PBE predicts that TaVN2 [P31m, no. 157] has a calculated density of 10.26 g/cm3, an average distance from each atom to its closest neighbor of 2.020 Å, a length of lattice vector a of 5.101 Å, a lattice parameter c of 5.602 Å and an avg. distance from V to its 3 NNs of 2.029 Å.
PBEsol gives GaB3P4 [P-43m] a calculated density of 3.476 g/cm3, an average distance from each atom to its closest neighbor of 2.041 Å, a length of lattice vector a of 4.762 Å, an avg. distance from B to its 4 NNs of 2.017 Å and an avg. distance from Ga to its 4 NNs of 2.211 Å.